| compound | space group | system | method | result |
|---|---|---|---|---|
| Co2RuW2Si4 | P3m1 | - | PET-OMat-S (machine-learned potential) | shear modulus (Hill average) 72.32 GPa; Young's modulus (Hill average) 192.2 GPa; elastic constant C11 291.2 GPa; elastic constant C12 142.7 GPa; elastic constant C13 131.1 GPa; elastic constant C33 293.4 GPa |
| SnGeSi4 | P-3m1 | - | SevenNet-l3i5 (machine-learned potential) | shear modulus (Hill average) 34.86 GPa; Young's modulus (Hill average) 90.31 GPa; elastic constant C11 127.4 GPa; elastic constant C12 53.41 GPa; elastic constant C13 44.96 GPa; elastic constant C33 120.8 GPa |
| PbVNO2 | P4/mmm | - | CHGNet 0.3.0 (machine-learned potential) | shear modulus (Hill average) 70.96 GPa; Young's modulus (Hill average) 185.9 GPa; elastic constant C11 229.3 GPa; elastic constant C12 119.5 GPa; elastic constant C13 103.3 GPa; elastic constant C33 386.4 GPa |
| SrCuSn2Ge | I4mm | - | PET-OMat-S (machine-learned potential) | shear modulus (Hill average) 14.31 GPa; Young's modulus (Hill average) 39.27 GPa; elastic constant C11 62.82 GPa; elastic constant C12 51.54 GPa; elastic constant C13 38.17 GPa; elastic constant C33 79.76 GPa |
| Zr3GeP | Cm | Cm order with 50% unlike pairs | PET-OMAD-S (machine-learned potential) | shear modulus (Hill average) 40.33 GPa; Young's modulus (Hill average) 109.0 GPa; highest zone-centre vibration of the computed cell 469.4 cm⁻¹; energy relative to the Cmcm order 108.1 meV/atom; Poisson's ratio (Hill average) 0.351; longitudinal speed of sound in a polycrystal 5.258 km/s |
| CuPt12Re3 | P4/mmm | - | SevenNet-0 (machine-learned potential) | shear modulus (Hill average) 46.49 GPa; Young's modulus (Hill average) 131.8 GPa; elastic constant C11 311.3 GPa; elastic constant C12 253.9 GPa; elastic constant C13 243.9 GPa; elastic constant C33 291.4 GPa |
| AgOsSc2 | P4/mmm | - | SevenNet-0 (machine-learned potential) | shear modulus (Hill average) 21.30 GPa; Young's modulus (Hill average) 59.79 GPa; elastic constant C11 150.4 GPa; elastic constant C12 87.17 GPa; elastic constant C13 86.47 GPa; elastic constant C33 118.9 GPa |
| HfS2 | P-3m1 | same cell size and shape as PtS2 | r2SCAN+D3(BJ) | shear modulus (Hill average) 62.02 GPa; Young's modulus (Hill average) 157.8 GPa; elastic constant C11 208.4 GPa; elastic constant C12 57.24 GPa; elastic constant C13 77.95 GPa |